Compound  Space group  System  Functional  Result
Tl₅Br₄I  C2/m, no. 12  -  AM05  calculated energy gap 2.24 eV
HfZrNb₂S₈  C2/m, no. 12  Nb_S (q = 0) defect (site 4 of 4), 24-site supercell, all Δμ = 0 relative to the elemental phases  r2SCAN+D3(BJ)  formation energy 3.20 eV